Calculated properties

crystal & system & theory & remark & q for all E$_{F}$ within the Si band gap [e] \\
\hline
a Si dangling bond (backed by two O and one Si) with added H near the interface of SiO2 on Si(111) & 1.4 Å into the amorphous SiO2 from interface 1 & r2SCAN meta-GGA & one site in one model; shallow levels aren't counted; a lower structure may be missing & 0.00 \\